First-principles data

[HSE06] monoclinic HfO₂, Li–Y defect pair (Liᵢ–Y_Hf), charge +1, spin 1/2, about C1 symmetry, nucleus: Hf with 7 O at 2.03 to 2.23 Å, 2.23 Å from the atom with the most spin (remark: a lower, rearranged state exists; the isotropic part lacks core polarization): hafnium-177 hyperfine interaction tensor eigenvalue closest to zero = -13.0 MHz, ¹⁷⁷Hf principal hyperfine coupling constant (middle by magnitude) = -13.8 MHz, ¹⁷⁷Hf principal hyperfine coupling constant (largest in magnitude) = -15.3 MHz